Calculations on brannerite-type ZnV₂O₆ with the study of doping limits (r2SCAN, against HSE06's band edges) yield an n-type dopability limit below the conduction-band minimum (CBM) of 0.682 eV and a VBM-referenced Fermi energy at the hole-doping limit of 1.75 eV.
With r2SCAN+rVV10, against HSE06's band edges, we obtain for the Hᵢ defect in monoclinic TbSb₃Te₆ [P2₁/m] (remark: 4f levels left out) a defect donor level below the conduction band edge of 0.37 eV, an acceptor level above the VBM of 0.32 eV and a distance of the deepest charge transition level from the closer band edge of 0.32 eV.
Calculations on the Naᵢ defect in CaGeO₃ perovskite [Pnma] with a hydrogen-like model (on r2SCAN's band mass) (remark: a hydrogen-like estimate) yield a defect donor level below the conduction band edge of 0.02 eV and a distance of the deepest charge transition level from the closer band edge of 0.02 eV.
Calculations on Hf2Sb3Te [Pnnm] with r²SCAN yield a bulk modulus K of 81 GPa.
With r2SCAN+rVV10, we obtain for tetragonal BaAu₂Zn₂ [P4/nmm] a formation energy per atom of -0.52 eV atom⁻¹.
With r²SCAN, we obtain for Sc3AlO [Pm-3m] a bulk modulus K of 109 GPa.
Calculations on orthorhombic Zr₄BeN₂ [Cmcm] with HSE06 yield a computed band-gap energy of 0.00 eV.
With r²SCAN, we obtain for the (111) surface plane of orthorhombic YNbN₂ [Pnma] an E_surf of 1.72 J m-2.
Calculations on rock-salt DyS with r²SCAN (remark: 4f moments left out) yield a net magnetization of 0.00 Bohr magnetons per atom.
Calculations on the (100) surface plane of ullmannite-type PdSbS with RPBE yield a hydrogen adsorption energy calculated with the RPBE functional of 0.26 eV.
Calculations on monoclinic YSc₃O₆ [P2₁/m] with the study of doping limits (r2SCAN, against HSE06's band edges) yield an n-type dopability limit below the conduction-band minimum (CBM) of -0.84 eV and a VBM-referenced Fermi energy at the hole-doping limit of 0.84 eV.
Calculations on tetragonal ordered PtSe₀.₅S₀.₅ [P4̄m2] with r2SCAN+rVV10 yield a density of 10.48 g/cm^3, a decomposition energy ΔE_d (compound minus competing phases) of 39 meV/atom and an E_coh of 4.92 eV atom⁻¹.